1. skutterudite IrP3 (Im-3): r2SCAN meta-GGA rms displacement along one axis at 0 K (Ir) 0.024 Å, rms displacement along one axis at 0 K (P) 0.041 Å
2. Rb2CuCl3 (#62): r2SCAN+rVV10 rms displacement along one axis at 0 K (Rb) 0.053 Å, rms displacement along one axis at 0 K (Cu) 0.061 Å, rms displacement along one axis at 0 K (Cl) 0.062 Å
3. SrNi2Ge2 (I4/mmm): r2SCAN meta-GGA rms displacement along one axis at 0 K (Sr) 0.042 Å, rms displacement along one axis at 0 K (Ni) 0.051 Å, rms displacement along one axis at 0 K (Ge) 0.047 Å
4. theta-TaN (P-6m2): r2SCAN meta-GGA rms displacement along one axis at 0 K (Ta) 0.022 Å, rms displacement along one axis at 0 K (N) 0.047 Å
5. In2GeS (#122): r2SCAN+rVV10 rms displacement along one axis at 0 K (In) 0.044 Å, rms displacement along one axis at 0 K (Ge) 0.045 Å, rms displacement along one axis at 0 K (S) 0.054 Å
6. SrZrSe3 (Pnma): r2SCAN+rVV10 rms displacement along one axis at 0 K (Sr) 0.047 Å, rms displacement along one axis at 0 K (Zr) 0.041 Å, rms displacement along one axis at 0 K (Se) 0.043 Å
7. Sm3Sb5O12 (#217): r2SCAN meta-GGA rms displacement along one axis at 0 K (Sm) 0.033 Å, rms displacement along one axis at 0 K (Sb) 0.035 Å, rms displacement along one axis at 0 K (O) 0.059 Å
8. BaAgSeF (P4/nmm): r2SCAN meta-GGA rms displacement along one axis at 0 K (Ag) 0.053 Å, rms displacement along one axis at 0 K (Ba) 0.039 Å, rms displacement along one axis at 0 K (Se) 0.045 Å, rms displacement along one axis at 0 K (F) 0.066 Å
9. Ti4NbC4 (#87): r2SCAN meta-GGA rms displacement along one axis at 0 K (Ti) 0.036 Å, rms displacement along one axis at 0 K (Nb) 0.034 Å, rms displacement along one axis at 0 K (C) 0.051 Å
10. EuCuSeF (#129): r2SCAN meta-GGA rms displacement along one axis at 0 K (Eu) 0.037 Å, rms displacement along one axis at 0 K (Cu) 0.060 Å, rms displacement along one axis at 0 K (Se) 0.044 Å, rms displacement along one axis at 0 K (F) 0.062 Å
11. PaTiI6 (P-31m): r2SCAN+U+rVV10 rms displacement along one axis at 0 K (Pa) 0.037 Å, rms displacement along one axis at 0 K (Ti) 0.053 Å, rms displacement along one axis at 0 K (I) 0.049 Å
12. BaPdSi3 (#107): r2SCAN meta-GGA rms displacement along one axis at 0 K (Ba) 0.036 Å, rms displacement along one axis at 0 K (Pd) 0.037 Å, rms displacement along one axis at 0 K (Si) 0.055 Å
13. Ba2AuN (R-3m): r2SCAN+rVV10 rms displacement along one axis at 0 K (Ba) 0.041 Å, rms displacement along one axis at 0 K (Au) 0.051 Å, rms displacement along one axis at 0 K (N) 0.076 Å
14. KFe2S3 (#63): r2SCAN meta-GGA rms displacement along one axis at 0 K (K) 0.078 Å, rms displacement along one axis at 0 K (Fe) 0.048 Å, rms displacement along one axis at 0 K (S) 0.060 Å
15. Na2BaMg(PO4)2 (#147): r2SCAN meta-GGA rms displacement along one axis at 0 K (Na) 0.068 Å, rms displacement along one axis at 0 K (Ba) 0.038 Å, rms displacement along one axis at 0 K (Mg) 0.050 Å, rms displacement along one axis at 0 K (P) 0.040 Å, rms displacement along one axis at 0 K (O) 0.061 Å
16. LiSr3RuO6 (#167): r2SCAN meta-GGA rms displacement along one axis at 0 K (Li) 0.102 Å, rms displacement along one axis at 0 K (Sr) 0.038 Å, rms displacement along one axis at 0 K (Ru) 0.031 Å, rms displacement along one axis at 0 K (O) 0.059 Å